First-principles data

ordered Ga0.25Al0.75As [P2/m]
functional: r2SCAN meta-GGA
density of states within about 0.4 eV of the Fermi level: 0.264 states/eV per atom

V3C2Si [P6_3/mmc], at the lattice parameters of Ti3C2Si
functional: HSE06 hybrid DFT
density of states within about 0.4 eV of the Fermi level: 0.599 states/eV per atom

BaTeS2 [P4mm]
functional: TPSS
density of states within about 0.4 eV of the Fermi level: 0.161 states/eV per atom

Ti2CN [P3m1]
functional: HSE06 hybrid DFT
density of states within about 0.4 eV of the Fermi level: 0.232 states/eV per atom

GeSi5C5Sn [P3m1], +0.8% isotropic strain within the (0001) plane
functional: PBEsol+D3(BJ)
density of states within about 0.4 eV of the Fermi level: 0.111 states/eV per atom

InGa5NPSb4 [Pmm2]
functional: DFT (PBEsol)
density of states within about 0.4 eV of the Fermi level: 0.086 states/eV per atom

CaZnGe [Cmcm]
functional: DFT-LDA
density of states within about 0.4 eV of the Fermi level: 0.209 states/eV per atom

AuCu4InSn2 [Pmm2]
functional: DFT (PBEsol)
density of states within about 0.4 eV of the Fermi level: 0.413 states/eV per atom
highest zone-centre vibration of the computed cell: 247.7 cm⁻¹

MgScPdZn [Imm2]
functional: r2SCAN meta-GGA
density of states within about 0.4 eV of the Fermi level: 0.543 states/eV per atom
energy of mixing from Sc2PdZn and Mg2PdZn in the Fm-3m structure: -32.39 meV/atom

Sn [Fmmm]
functional: BEEF-vdW
density of states within about 0.4 eV of the Fermi level: 0.578 states/eV per atom
highest zone-centre vibration of the computed cell: 70.00 cm⁻¹
Drude plasma energy (mean over directions): 10.51 eV
resistivity times mean free path, ρλ (mean over directions): 6.494 10⁻¹⁶ Ω m²

Ag8CuNi [Cmmm]
functional: DFT (PBEsol)
density of states within about 0.4 eV of the Fermi level: 0.374 states/eV per atom
shear modulus (Hill average): 40.31 GPa
Young's modulus (Hill average): 109.6 GPa
highest zone-centre vibration of the computed cell: 210.9 cm⁻¹
energy of mixing from Ag4Cu and Ag4Ni in the I4/mmm structure: -4.396 meV/atom
Poisson's ratio (Hill average): 0.359

HfMoGe [Pnma], +1% (010) biaxial strain, out-of-plane dimension fixed
functional: r2SCAN meta-GGA
density of states within about 0.4 eV of the Fermi level: 0.429 states/eV per atom
energy relative to the unstrained cell: 4.518 meV/atom
mean in-plane stress, positive in tension: 4.123 GPa

W2Ti2Ge3Si5 [P4mm]
functional: vdW-DF3-opt1
density of states within about 0.4 eV of the Fermi level: 0.357 states/eV per atom

Ba4MgZn3Ge4 [I-42m]
functional: DFT (PBEsol)
density of states within about 0.4 eV of the Fermi level: 0.206 states/eV per atom
shear modulus (Hill average): 24.81 GPa
Young's modulus (Hill average): 60.48 GPa
highest zone-centre vibration of the computed cell: 264.1 cm⁻¹
energy of mixing from BaMgGe and BaZnGe in the P4/nmm structure: 9.791 meV/atom
Poisson's ratio (Hill average): 0.219

YLu3Zr2P6 [Amm2]
functional: DFT (PBEsol)
remark: doubtful: it relaxed to a cell whose proportions differ from the given one's by over 8%
density of states within about 0.4 eV of the Fermi level: 0.265 states/eV per atom
shear modulus (Hill average): 76.44 GPa
Young's modulus (Hill average): 186.7 GPa
highest zone-centre vibration of the computed cell: 351.0 cm⁻¹
energy of mixing from Y2ZrP3 and Lu2ZrP3 in the I4/mmm structure: 3.374 meV/atom
Poisson's ratio (Hill average): 0.221

Sr5CaAg4Zn2 [C2/m]
functional: r2SCAN meta-GGA
density of states within about 0.4 eV of the Fermi level: 0.730 states/eV per atom

Pt2CuAl3 [P4/mmm]
functional: HISS
density of states within about 0.4 eV of the Fermi level: 0.224 states/eV per atom

Ir6Zn3ZrAl2 [Immm], -0.75% biaxial strain in the (100) plane
functional: optB88-vdW
density of states within about 0.4 eV of the Fermi level: 0.238 states/eV per atom

CrPd2Zn [Fmmm]
functional: DFT-LDA
density of states within about 0.4 eV of the Fermi level: 0.682 states/eV per atom
largest spin moment on one atom: 3.027 μB

AuCu4In3 [Pmm2]
functional: DFT (PBEsol)
density of states within about 0.4 eV of the Fermi level: 0.399 states/eV per atom
highest zone-centre vibration of the computed cell: 269.1 cm⁻¹

Sc2CuRu [P4/mmm]
functional: DFT-LDA
density of states within about 0.4 eV of the Fermi level: 0.534 states/eV per atom
energy of mixing from ScRu and ScCu in the Pm-3m structure: -49.32 meV/atom

TiTa3Zr2N6 [R32]
functional: HSE03
density of states within about 0.4 eV of the Fermi level: 0.332 states/eV per atom

LuAl [Pm-3m]
functional: r2SCAN+SOC
density of states within about 0.4 eV of the Fermi level: 0.406 states/eV per atom

SrCuO2 [Cmmm]
functional: HSE12
density of states within about 0.4 eV of the Fermi level: 0.135 states/eV per atom

VRh3 [R-3m]
functional: HSE06 hybrid DFT
density of states within about 0.4 eV of the Fermi level: 0.431 states/eV per atom

B2 ScRu [Pm-3m]
functional: r2SCAN meta-GGA
density of states within about 0.4 eV of the Fermi level: 0.835 states/eV per atom

BaSrMg4Ag6 [P6/mmm], +4.5% (10-10) biaxial strain, out-of-plane dimension fixed
functional: OFR2
density of states within about 0.4 eV of the Fermi level: 0.476 states/eV per atom

Al6MoWCo4 [I4/mmm]
functional: r2SCAN meta-GGA
density of states within about 0.4 eV of the Fermi level: 0.459 states/eV per atom
spin polarisation near the Fermi level: 22.05 %
largest spin moment on one atom: 0.616 μB

PtSe [P4_2/mmc]
functional: HLE17
density of states within about 0.4 eV of the Fermi level: 0.383 states/eV per atom

Co2Ni4AlGe5 [I4/mmm]
functional: r2SCAN meta-GGA
density of states within about 0.4 eV of the Fermi level: 0.402 states/eV per atom
spin polarisation near the Fermi level: -8.65 %
largest spin moment on one atom: 0.982 μB

Sc3IrRuTl [I4/mmm]
functional: HISS
density of states within about 0.4 eV of the Fermi level: 0.199 states/eV per atom
highest zone-centre vibration of the computed cell: 358.6 cm⁻¹
energy of mixing from Sc3Ru2Tl and Sc3Ir2Tl in the P4/mmm structure: -32.76 meV/atom

Hf2TiS3Se2Te [Cm]
functional: TM
density of states within about 0.4 eV of the Fermi level: 0.295 states/eV per atom